Computed values

Ni(001) on BeAl2O4(100) (olivine structure) by r²SCAN+rVV10 => interlayer distance at the interface 1.66 Å
I4/mmm HfH2(101) on F-43m ZnS(100) by r²SCAN+rVV10 with HSE06 band edges (remark: this method failed a lab check: a barrier's change between two metals on one substrate) => Schottky barrier Φn 1.87 eV, Schottky barrier Φp 1.54 eV
fluorite-type PrH₂(111) on top of cubic Ge(111), lattice match 3 by r²SCAN+rVV10 => smallest cross-interface atomic separation 2.92 Å, interface dipole -2.28 eV
L12 NbIr₃(110) contact to cubic CeO₂(110) by r²SCAN+rVV10 with HSE06 band edges (remark: this method failed a lab check: a barrier's change between two metals on one substrate) => Schottky barrier Φn 0.762 eV, Schottky barrier Φp 2.72 eV
amorphous SiO2/HfO2 with an oxide layer of 75% Ti and 25% Po by r2SCAN (remark: a learned potential made the glass) => additional thickness 2.58 Å, per-cation energy referenced to the corresponding crystalline oxide 0.091 eV
bilayer HfNBr by r²SCAN+rVV10 (remark: this method failed a lab check: normal stiffness) => interfacial normal stiffness 52.1 GPa/nm
cubic NaCl(110) deposited on orthorhombic TlI(001), lattice match 2 by r²SCAN+rVV10 with HSE06 band edges => ΔEv (film relative to the substrate) -2.13 eV, ΔEc (film relative to the substrate) 2.31 eV
cubic MgAl₂O₄(111) on top of orthorhombic Ca₂SnO₄(010) by r²SCAN+rVV10 => W_sep 2.85 J/m^2, smallest cross-interface atomic separation 1.69 Å, interface dipole -1.85 eV
Fm-3m TiN(100) on Cmcm CrB(010) by r²SCAN+rVV10 => W_sep 5.80 J/m^2, smallest cross-interface atomic separation 1.98 Å, ΔΦ (film relative to the substrate) -1.44 eV
Pmmn Cu3Al(001) on P-3m1 MgCl2(0001) by r²SCAN+rVV10 with HSE06 band edges (remark: this method failed a lab check: a barrier's change between two metals on one substrate) => Schottky barrier Φn 2.25 eV, Schottky barrier Φp 4.75 eV
CsCl-type HoHg(100) contact to cubic MgAl₂O₄(100) by r²SCAN+rVV10 with HSE06 band edges (remark: this method failed a lab check: a barrier's change between two metals on one substrate; 4f levels left out) => Schottky barrier Φn 1.80 eV, Schottky barrier Φp 5.47 eV
Fm-3m Pd(111) on R-3m Sb(0001) by r²SCAN+rVV10 => W_sep 2.32 J/m^2, smallest cross-interface atomic separation 2.51 Å, ΔΦ (film relative to the substrate) 0.970 eV